Computed values

[r2SCAN+rVV10] wurtzite Ga0.75Sc0.25N doped with 12.5% La on the cation sites, relaxed lattice parameters and positions (zero stress), one Ga30Sc12La6N48 SQS, no configurational averaging: average Born effective charge of N perpendicular to the c axis = -2.96 e, average Born effective charge of N along the c axis = -3.12 e
[transition-state theory on rev-vdW-DF2//r2SCAN+rVV10 (no better than guessing on published processes)] amorphous Si3N4 (4.3 NH2 and 4.3 NH per nm²) relative to amorphous SiO2 (4.1 OH per nm²), initial uptake of HfCl4 after the inhibitor (dimethylamino)trimethylsilane (100 Pa; a layer with a one-molecule gap in each cell wherever it stays), precursor partial pressure 10 Pa (remark: this method missed its lab check on sticking probabilities; first steps on ideal surfaces, not a film's selectivity; one patch of a glass that a learned potential made; the slab has a lower form; this approach missed its lab check on selectivity; uptake on Si3N4 may be too high; uptake on SiO2 may be too high): log10 of the uptake rate ratio of Si3N4 to SiO2 at 150 °C = 3.1, log10 of the uptake rate ratio of Si3N4 to SiO2 at 250 °C = 3.4
[scalar-relativistic PBE0] isolated neutral Kr–Nb diatomic system, state: lowest found, energy reference: free atoms (remark: not checked against measurements): interaction potential at an internuclear distance of 0.7 Å = 721.6 eV, interaction potential at an internuclear distance of 0.8 Å = 455.0 eV, interaction potential at an internuclear distance of 0.9 Å = 296.1 eV, interaction potential at an internuclear distance of 1 Å = 195.6 eV, interaction potential at an internuclear distance of 1.1 Å = 130.7 eV, interaction potential at an internuclear distance of 1.2 Å = 88.20 eV
[r2SCAN] amorphous InGaZnO4 with a low mass density of 5.53 g cm⁻³, In atom (bonded to 5 O; 3.25 Å from the defect) at an O vacancy (charge 0; the missing O was bonded to 2 In and 1 Ga; nearest metals In at 1.5 Å, In at 2.0 Å, Ga at 2.9 Å, Ga at 3.2 Å and In at 3.2 Å) (remark: not checked against measurements; a learned potential made the glass; with the core hole its sign may differ): In 1s binding energy shift in the initial-state approximation, relative to the In mean in the pristine film = 0.12 eV, initial-state chemical shift of the In 1s XPS binding energy from the same atom's defect-free value = 0.07 eV
[ωB97M-V//ωB97X-D3(BJ)] the gas-phase dissociation LaOBr → LaBr + O (remark: not checked against measurements; a ground state's spin is unsure; spin-contaminated): 0 K bond dissociation energy = 7.67 eV
[r2SCAN] polar orthorhombic (Pca21) Hf0.5Zr0.5O2 with La on 6.25% of the cation sites and compensating vacancies on 1.56% of the O sites, (001) film at -3% biaxial strain, one quasi-random Hf15Zr15La2O63 cell, uniform polarization reversal with oxygen crossing the cation planes, through Pbcm (remark: the same calculation in r2SCAN+rVV10 missed its lab check; real films switch at far lower fields): forward-switching intrinsic E_c, from the steepest gradient of the energy–polarization path = 19.2 MV/cm, intrinsic coercive field from the maximum slope of the switching path, backward = 17.0 MV/cm
[PBEsol ΔSCF on r2SCAN+rVV10 geometries] clean (111) surface of iridium, N atom (in C6H18N3Sn; bonded to 2 C and Sn) of reacted Sn(NMe2)4 (split into C6H18N3Sn (on Ir) and C2H6N (on Ir)), surface coverage 0.98 nm⁻² (remark: its lab check passed, but had no case like this; other products may be lower; the hole is probably overscreened in this small cell; a charge-transfer final state, so the main line may lie higher): N 1s core-level binding energy relative to E_F (calibrated against one experimental peak) = 398.18 eV
[r2SCAN+rVV10//rev-vdW-DF2] reaction Mo((CH3)3CN)(N(CH3)2)2* → Mo((CH3)3CN)(N(CH3)2)* + N(CH3)2* on Mo(321) (remark: this method puts whole depositions too far uphill; a ligand is bound by another atom than usual): energy change of the surface reaction, each species adsorbed on its own = -1.46 eV
[r2SCAN+rVV10//rev-vdW-DF2] the reaction CH3CH2CH3* → CH3CHCH3* + H* on Co/Si-terminated CoSi(100) (remark: the same calculation in rev-vdW-DF2 missed its lab check; the slab's lower magnetic state isn't used): barrier height from the adsorbed reactant to the transition state = 0.68 eV, transition-state energy referenced to the vapor-phase reactant = 0.15 eV
[HSE06-D3(BJ)//r2SCAN+rVV10] otherwise H-covered Si(001)-(2×1) with SB steps (nonrebonded), reaction C2H2(g) → C2H2* (addition to dangling bonds; one C atom bonds to each site) at two neighbouring atoms of a step's edge (bare Si and bare Si), periodic surface cell, 4.73 nm² (remark: not checked against measurements; one of the step's bonds has already formed): precursor-state adsorption energy before reaction (negative = bound) = -0.99 eV
[PBEsol ΔSCF on r2SCAN+rVV10 geometries] hydroxylated monoclinic HfO2(-111), with 2.3 terminal OH and 2.3 bridging OH per nm², Cl atom (bonded to Zr, and to Hf of the surface; one of 2 alike) of intact adsorbed ZrCl4, coverage 0.76 per nm² (remark: not checked against measurements; at best metastable, as a reacted form is lower; a bond of the surface opens): Cl 2p3/2 binding energy shift relative to Cl bonded to Zr in gas-phase ZrCl4 = -2.29 eV
[PBEsol] wurtzite-type GaN doped with zinc on 8.33% of the cation sites and oxygen on 8.33% of the anion sites, relaxed lattice parameters and positions (zero stress), one Ga44Zn4N44O4 SQS, no configurational averaging (remark: not checked against measurements): stiffened longitudinal acoustic velocity along c = 7.79 km s⁻¹
[PBE0-D3(BJ)/SMD//B3LYP-D4 with 12 explicit outer waters] C3H3N2⁻ binding to [Bi(H2O)8]³⁺ in water to give [Bi(C3H4N2)(OH)(H2O)5]²⁺ with release of 2 H2O, ligand, in any protonation state: imidazole (remark: the same calculation in ωB97M-V/SMD missed its lab check; the method's mean absolute error on like measurements is 2.2 log units): base-10 logarithm of the binding constant K at 25 °C = 17.3
[LDA] monoclinic (P21/c) ZrO2 with Al on 6.25% of the cation sites, Sc on 6.25% of the cation sites and compensating vacancies on 3.12% of the O sites, stress-free, one quasi-random Zr28Al2Sc2O62 cell (remark: not checked against measurements): calculated band gap E_g (counting any defect levels) = 3.49 eV
[a collision-limit estimate on PBE0-D3(BJ)] gas-phase reaction Si(OMe)3(Me-amd) → Si(OMe)3 + Me-amd, Me-amd: N,N'-dimethylacetamidinato (remark: not checked against measurements): common logarithm of an upper bound on the high-pressure-limit rate constant in s⁻¹ at 200 °C = -24.4, common logarithm of an upper bound on the high-pressure-limit rate constant in s⁻¹ at 300 °C = -16.5, common logarithm of an upper bound on the high-pressure-limit rate constant in s⁻¹ at 400 °C = -11.0
[scalar-relativistic r2SCAN] an isolated pair of neutral B and Ni atoms, lowest electronic state found: energy spacing of the two most stable electronic configurations identified at an interatomic distance of 0.1 Å = 0.89 eV, energy spacing of the two most stable electronic configurations identified at an interatomic distance of 0.125 Å = 0.85 eV, energy spacing of the two most stable electronic configurations identified at an interatomic distance of 0.15 Å = 0.67 eV, energy spacing of the two most stable electronic configurations identified at an interatomic distance of 0.2 Å = 0.23 eV, energy spacing of the two most stable electronic configurations identified at an interatomic distance of 0.25 Å = 0.06 eV, energy spacing of the two most stable electronic configurations identified at an interatomic distance of 0.3 Å = 0.11 eV
[r2SCAN+rVV10//rev-vdW-DF2] elementary step CCHCHCHCHC* + * → CCHCHCCHC* + H* on Ru(0001) (remark: the same calculation in rev-vdW-DF2 missed its lab check): barrier height from the adsorbed reactant to the transition state = 0.50 eV
[r2SCAN+rVV10] near-interface Si dangling-bond defect backed by one Si and two O in SiO2 on Si(001) (model 2), 0.9 Å into the amorphous SiO2 from interface 1, total charge 0, reaction: Si• + HCl → Si-Cl + H (remark: one path at one site in one model; not checked against measurements): ΔE_rxn = 0.21 eV
[one-shot HSE06 on r2SCAN+rVV10 orbitals and geometries] free-standing (111) slab of monoclinic (P21/c) Hf0.5Zr0.5O2 with 5 cation layers, alternating Hf/Zr planes, (1×2) surface cell, no adsorbates (remark: this method missed its lab check; the k-mesh can miss a band edge): ionisation energy from the bulk band edge (mean of both faces) = 8.00 eV
[vdW-DF2] aniline inhibitor adsorbed on uncovered Pt(111), intact molecule, surface coverage 0.94 nm^-2 (remark: the same calculation in r2SCAN+rVV10 missed its lab check): adsorption energy E_ads (negative = exothermic) = -0.64 eV
[r2SCAN+rVV10//rev-vdW-DF2] step in which adsorbed CH3N(CH2)CH2CH(CH3)O and adsorbed O react to give adsorbed CH3N(CH)CH2CH(CH3)O and adsorbed OH on Ni(111) (remark: the same calculation in rev-vdW-DF2 missed its lab check): activation barrier with respect to the separately adsorbed reactants = 1.07 eV
[scalar-relativistic PBE0] isolated neutral C–V diatomic system, lowest-lying state found, classical elastic scattering, repulsive part of the interaction, vs. relative kinetic energy (remark: not checked against measurements): MTCS at 100 eV = 1.85 Å², MTCS at 300 eV = 1.08 Å², MTCS at 1000 eV = 0.479 Å², MTCS at 3000 eV = 0.191 Å²
[RPBE//rev-vdW-DF2] reaction Ti(N(CH3)2)2Cl2* + H* → Ti(N(CH3)2)2Cl* + HCl* on Al-terminated Al3Ti(110): activation barrier with respect to the separately adsorbed reactants = 1.59 eV
[r2SCAN] extra Cu atom in ordinary-density amorphous SiO2 built by bond switching, defect charge 0, ensemble average over cells (remark: the glass is a bond-switching model): atoms-in-molecules charge of Cu at the migration TS = 0.19 e, total spin magnetic moment at the top of the migration barrier = 1 μB, minimum Cu–neighbour separation at the saddle point of the migration path = 2.27 Å, strain energy of the glass at the transition state of migration = 0.37 eV
[HSE06] wurtzite aluminum nitride, substitutional Ge on the Al site: minimum Ge–N interatomic distance in charge state +1 = 1.86 Å, off-center distance of the Ge dopant, charge state +1 = 0.01 Å, minimum Ge–N interatomic distance in charge state -1 = 2.00 Å, off-center distance of the Ge dopant, charge state -1 = 0.04 Å
[ωB97M-V//ωB97X-D3(BJ)] electron-impact dissociative attachment of CClBr2 gas forming CClBr and Br⁻ (remark: not checked against measurements): E_th (thermochemical, 0 K) = -1.06 eV
[transition-state theory with Eckart tunneling on r2SCAN-D4//ωB97X-D3(BJ)] reaction Si(OCH3)4(g) + Si2H6(g) → CH3OSi(OCH3)(SiH3)OCH3(g) + SiH3OCH3(g) (remark: not checked against measurements): log10 of the high-pressure-limit rate constant (cm³ molecule⁻¹ s⁻¹) at 100 °C = -40.8, log10 of the high-pressure-limit rate constant (cm³ molecule⁻¹ s⁻¹) at 200 °C = -35.4, log10 of the high-pressure-limit rate constant (cm³ molecule⁻¹ s⁻¹) at 300 °C = -31.8, log10 of the high-pressure-limit rate constant (cm³ molecule⁻¹ s⁻¹) at 400 °C = -29.3
[PBEsol] polar o-HfO2 with 3.12% of the cations replaced by Ca and 1.56% of the O sites left vacant as compensation, (001) film with ε_xx = ε_yy = -1% in the film plane, one Hf31CaO63 SQS supercell, all polar units switched together via the tetragonal phase (remark: not checked against measurements): switching barrier E_b = 63.7 meV per formula unit, energy of the polarization-reversed state with respect to the starting state, for a fixed dopant arrangement = 17.4 meV per formula unit, P_s = ΔP/2 along the c axis = 52.7 μC/cm2
[transition-state theory on r2SCAN+rVV10] hydrogenated amorphous silicon carbide (SiC:H) with 42% H (modelled as Si40C44H60), reaction Si-CH3 + HF → Si-F + CH4 of one molecule with one Si-CH3 bond, at one 1.89 Å bond picked for a low product, with the attacked Si bonded to 4 C, and the leaving C to 3 H and 1 Si at angles of 104°, 109° and 122° to the bond (remark: not checked against measurements; the glass is a bond-switching model; no tunnelling or back reaction): base-10 logarithm of the ZPE-inclusive rate prefactor in s⁻¹ at 25 °C = 13.3, log10 of the first-order rate constant in s⁻¹ at 400 °C for a molecule adjacent to the bond = -1.5, log10 per-bond rate (s⁻¹, equilibrated with 1 bar of gas, 400 °C) = -4.8, base-10 logarithm of the ZPE-inclusive rate prefactor in s⁻¹ at 400 °C = 12.5, log10 of the first-order rate constant in s⁻¹ at 900 °C for a molecule adjacent to the bond = 4.2, log10 per-bond rate (s⁻¹, equilibrated with 1 bar of gas, 900 °C) = -0.2
[HSE06 on r2SCAN+rVV10 geometries] (10-10)-plane 180° domain wall of wz-AlP, zigzag 180° wall with IDB* atomic structure, -3% biaxial strain ⊥ P_s (remark: not checked against measurements): domain wall energy per unit area = 241.5 mJ/m², E_a for one-step motion of the whole domain wall, per unit area = 538.0 mJ/m²
[HSE06-D3(BJ)//r2SCAN+rVV10] BaF2(111) facet, reaction Ba* + 2 F* + 2 Hacac(g) → Ba vacancy + Ba(acac)2(g) + 2 HF(g) at a top Ba atom (originally bonded to 7 F), 1.48 nm^2 surface supercell (remark: r2SCAN+rVV10 missed its lab check on which materials etch): net reaction energy per atom removed = 5.30 eV
[ωB97X-V] transition state of the gas-phase silylation Ni(acac)2 + SiH4 → Ni(SiH3)(acac) + Hacac, triplet path; Hacac: acetylacetone (enol), acac: acetylacetonate: forming H–O bond length = 1.16 Å, BO_Mayer(H–O) of the forming bond = 0.46